Calculated properties

Task: estimate the HSE06-D3(BJ)//r2SCAN+rVV10 result for the reaction [C6H6N]* + HfCp(OMe)3 → OMe* + [C6H6N]Hf(C5H5)(OMe)2 (HfCp(OMe)3 = (cyclopentadienyl)trimethoxohafnium) at a full inhibitor layer of aniline (bound by aniline + OH* → C6H6N* + H2O; 4.2 per nm²), less one molecule per cell, on amorphous HfO2 with 6.7×10¹⁴ OH/cm² (supercell area of 1.19 nm²) (remark: not checked against measurements; from a constrained structure, not a true saddle; one patch of a glass that a learned potential made; the products lie above the transition state).
Answer: transition-state energy (relative to the separated reactants) 0.05 eV

Task: estimate the r2SCAN+rVV10 result for the reaction WF6 → WF5* + F* at a full inhibitor layer of butanethiol (bound by BuSH → C4H9S* + ½ H2; 6.1 per nm²), less one molecule per cell, on clean W(110) (supercell area of 1.48 nm²) (remark: the inhibitors move aside, over an unknown barrier; the reference layer relaxed to a lower form).
Answer: reacting W-F distance at the transition state (shorter of two) 2.25 Å, reacting W-F distance at the transition state (longer of two) 2.64 Å and reacting W-W distance at the transition state 3.21 Å

Task: estimate the transition-state theory on rev-vdW-DF2//r2SCAN+rVV10 result for Mo(CO)6 adsorbed on a full inhibitor layer of trimethoxy(phenyl)silane (bound by SiPh(OMe)3 → SiC8H11O2* + CH3O*; 1.1 per nm²), less one molecule per cell, on clean (100) surface of TiN (supercell area of 1.78 nm²) (remark: not checked against measurements; its electronic state is in doubt; with estimated vibrations).
Answer: Arrhenius activation energy of molecular desorption (250 °C) 1.44 eV, log10 of the rate constant of molecular desorption in s⁻¹ (150 °C) 1.7, log10 of the rate constant of molecular desorption in s⁻¹ (250 °C) 5.0 and log10 of the rate constant of molecular desorption in s⁻¹ (350 °C) 7.2

Task: estimate the transition-state theory on optB88-vdW//r2SCAN+rVV10 result for the reaction O-H* + Ru(EtCp)(NC4H4) → O-Ru(EtCp)* + pyrrole (Ru(EtCp)(NC4H4) = (ethylcyclopentadienyl)(pyrrolyl)ruthenium) at a full inhibitor layer of (dimethylamino)trimethylsilane (bound by SiMe3(NMe2) + H* → SiC3H9* + C2H7N; 2.8 per nm²), less one molecule per cell, on amorphous SiO2 with 4.1×10¹⁴ OH/cm² (cell footprint 1.45 nm², gas pressure set to 10 Pa) (remark: not checked against measurements; one patch of a glass that a learned potential made; the slab has a lower form; with estimated vibrations).
Answer: Arrhenius activation energy of desorption of the gaseous product (250 °C) 1.21 eV and log10 of the rate constant of desorption of the gaseous product in s⁻¹ (250 °C) 6.1